Computed values

At the r2SCAN level, Mn3 Pd1 [R-3m] shows a magnetic moment of 0.90 μB/atom.